At the r2SCAN meta-GGA level, the (11-23) surface of rhombohedral Fe6Co [R-3m] shows a surface energy σ of 2.74 J/m2.